(11-20)-oriented InZnNiSb surface (space group #156), 6.4 Å thick
functional: SevenNet-0 (machine-learned potential)
surface energy: 0.60 J/m2

(11-20)-oriented HfSiC$_2$ surface (space group #160), 9.9 Å thick
functional: rev-vdW-DF2
remark: doubtful: it includes the strain energy of another functional's geometry
surface energy: 1.66 J/m2